Simulation summary

Ta11O2 (space group P1) by r2SCAN -> calculated VBM–CBM gap 0.00 eV
LaYRh2 (space group Amm2, #38) by r2SCAN -> average volume per atom 22.3 A^3/atom